HfTi (P4/mmm) by DFT-PBEsol => DOS within ~0.4 eV of EF 1.563 states/eV per atom, highest Gamma-point phonon wavenumber of the calculated cell 195.8 cm-1, alloy formation energy referenced to the Fm-3m phases of hafnium and titanium 26.98 meV per atom
InP (indium phosphide), (001) biaxial strain, ε = +0.75% by RPBE => directionally averaged hole effective mass (harmonic mean) 0.077 m_0, total energy per atom referenced to zero strain 0.668 meV per atom, mean in-plane stress (negative in compression) 0.585 GPa; vs expt.: unstrained InP (F-43m): hole mass = 0.64 m_e (density-of-states)
LaYO3 (P3m1), at 6 GPa by GW (G₀W₀@PBE) => theoretical band-gap energy 5.89 eV
gamma-CuTi-type ZrAg by MACE-MPA-0 (machine-learned potential) (remark: doubtful: it relaxed to a cell whose proportions differ from the given one's by over 8%) => ΔEf -0.12 eV/atom